First-principles data

BHI2 adsorbed on the Cu(111) surface
functional: RPBE//rev-vdW-DF2
remark: the same calculation in rev-vdW-DF2 missed its lab check; some starts fell apart, so it may be short-lived
chemisorption or physisorption energy (negative if bound): 0.34 eV
reaction energy to form it from the gases HI, BH3 and H2: -0.81 eV

thermal (plasma-free) ALD of Mo on the (321) face of molybdenum with each Mo((CH3)3CN)2(N(CH3)2)2 dose followed by a dose of Si2H6, doses: 10 Pa for 2 s then 100 Pa for 10 s, with 5 s purges
functional: a mean-field microkinetic model on rev-vdW-DF2 (worse than guessing on published processes)
remark: this model missed its lab check; every site acts as a step edge in the model; the model has no sink for the precursor's carbon, so any that stays limits growth; saturation is unsure, as dense layers rebuild the surface; no growth of Mo, with solid Si3N4 favoured; that may be false, as this functional puts deposition too far uphill
net growth per cycle (GPC) of Mo at 200 °C: 0.00 atoms/nm²

gaseous WCl3(NH2)⁻, quartet, anion of: amidotrichlorotungsten
functional: PBE0-D3(BJ)//ωB97X-D3(BJ)
remark: the doublet is spin-contaminated, so the true gap may differ much
doublet–quartet electronic energy gap (E_D − E_Q): 0.33 eV

underdense amorphous InGaZnO4 of density 4.75 g/cm³, O atom (bonded to 3 In and 1 Zn; 3.99 Å from the defect) at interstitial H (charge -1; as a hydroxyl; nearest metals In at 2.6 Å, Zn at 2.7 Å, In at 2.7 Å, Ga at 3.0 Å and Ga at 3.1 Å)
functional: HSE06 on r2SCAN geometries
remark: such values missed their lab check; a learned potential made the glass; metals trap two of the electrons, and in HSE06 such forms are almost never as stable as charge +1
¹⁷O quadrupole coupling constant (C_Q): 3.04 MHz

OH⁻ formation via the gas-phase ion-pair process Ir(OH) + e → OH⁻ + Ir⁺ + e
functional: CCSD(T)//ωB97X-D3(BJ)
remark: not checked against measurements; a ground state's spin is unsure
thermochemical threshold at 0 K: 10.25 eV

isolated system of one neutral strontium atom and one neutral indium atom, energy: CM frame, scattering: classical, potential: repulsive part, state: lowest found
functional: scalar-relativistic LDA
remark: not checked against measurements
transport cross-section σ_tr at E = 100 eV: 5.21 Å²
transport cross-section σ_tr at E = 300 eV: 3.21 Å²
transport cross-section σ_tr at E = 1000 eV: 1.80 Å²
transport cross-section σ_tr at E = 3000 eV: 0.950 Å²

am-Al2O3 with a surface F concentration of 7.2 at./nm², surface Al atom (bonded to 4 O and F, and to F of the adsorbate; 1.8 Å below the adsorbate-free surface's top heavy atom) beside intact adsorbed NF3, adsorbate coverage of 0.90 per nm²
functional: r2SCAN on r2SCAN+rVV10 geometries
remark: one small patch, and a learned potential made the glass; the surface is metastable, as it has a lower form; partly dissociated, with a bond stretched by over 18%; at best metastable, as a reacted form is lower
atoms-in-molecules (AIM) charge on Al in the ground state: 2.53 e
Bader charge on Al in the core-hole state, including the charge of the hole: 3.00 e

non-crystalline In-Zn oxide of metal composition In:Zn = 1:1, O atom (bonded to 2 In and 2 Zn; 3.40 Å from the defect) at interstitial H (charge -1; as H on metal; nearest metals Zn at 1.6 Å, In at 2.1 Å, In at 2.3 Å, Zn at 2.6 Å and Zn at 3.1 Å)
functional: LAK on r2SCAN geometries
remark: such values missed their lab check; a learned potential made the glass; usually not the lowest form at this charge; includes a lasting rearrangement of the glass
¹⁷O quadrupole coupling constant (C_Q): -1.56 MHz

gaseous GaCl2(NEtMe)
functional: PBE0-D3(BJ)
total dipole moment: 2.83 D
E(HOMO): -6.89 eV
computed E_LUMO − E_HOMO: 5.74 eV
ZPE: 297.6 kJ/mol
standard molar entropy at 298 K: 430 J/(mol K)
harmonic frequency of the strongest IR band: 3002 cm^-1

surface reaction PtF6(ads) + SiH3(ads) → PtF5(ads) + SiH3F(ads) on Si-terminated PtSi(011) (lattice parameters b < a < c)
functional: optB88-vdW//rev-vdW-DF2
remark: this method puts whole depositions too far uphill
reaction energy E_rxn, non-interacting separate adsorbates: -1.17 eV

Σ53 (950)[001] symmetric tilt grain boundary in bcc Ta
functional: r²SCAN
remark: this method missed its lab check; may depend on the cell's size
GBE: 1.515 J m-2
excess volume per area, ΔV/A: 0.25 Å

the gas-phase reaction SiCl3CH2CHCH2 → CH2CHCH2Cl + SiCl2
functional: transition-state theory on r2SCAN-D4//PBE0-D3(BJ) with Lindemann falloff
remark: the same calculation in ωB97M-V missed its lab check on main-group rates; the saddle lies below the separated products
log10 of the rate constant in s⁻¹ at 300 °C in 100 Pa of N2: -15.7

an isolated pair of neutral S and Tl atoms, lowest electronic state found, classical scattering by the repulsive part of the potential, by centre-of-mass energy
functional: scalar-relativistic CCSD(T)
remark: not checked against measurements
transport cross-section σ_tr at E = 100 eV: 4.35 Å²
transport cross-section σ_tr at E = 300 eV: 2.70 Å²
transport cross-section σ_tr at E = 1000 eV: 1.47 Å²

hydroxylated α-cristobalite SiO2(101) (single silanols, 4.9 OH/nm²), band of the O-H stretch of OH bonded to Si (2 modes per cell) at the reacting site before the step O-H* + HfCp(NMe2)3 → O-Hf(C5H5)(NMe2)2* + HNMe2, computational cell 1.6 nm² in area
functional: rev-vdW-DF2
remark: such values missed their lab check in r2SCAN+rVV10
intensity-weighted harmonic frequency ΣI_iω_i/ΣI_i: 3623 cm^-1

clean Co(0001), O atom (in OH; bonded to H, and to 3 Co of the surface; one of 2 alike) of reacted H2O2 (split into 2 × OH (on Co)), adsorbate coverage of 1.19 per nm²
functional: r2SCAN on r2SCAN+rVV10 geometries
remark: other products may be lower
atoms-in-molecules (AIM) charge on O in the ground state: -1.26 e
Bader charge on O in the core-hole state, including the charge of the hole: -0.91 e
ΔN_Bader of the adsorbate (core-hole state minus ground state, overestimates charge transfer): 0.48

neutral complex [MoO2(H2PO4)2(H2O)2] in water, octahedral, singlet, ligand bound by 2 phosphoryl O, protonated at phosphoryl O ×4; ligand, in any protonation state: phosphate
functional: ωB97M-V/SMD//B3LYP-D4 with 12 explicit outer waters
total IAO charge on the outer water molecules: 0.38 e